HSE06 hybrid DFT gives the Si vacancy near the interface of a SiO2 layer on 4H-SiC(1-100) (3.7 Å inside the 4H-SiC as measured from interface 1, site with 4 bonds to C) (remark: one site in one model; the defect moves or rebonds away from this site) an integrated spin density in charge state 0 of 2 Bohr magnetons, a minimum C–C distance across the vacancy (q = 0) of 1.56 Å and a maximum on-site spin moment from Hirshfeld partitioning, on C, charge state 0 of 0.47 Bohr magnetons.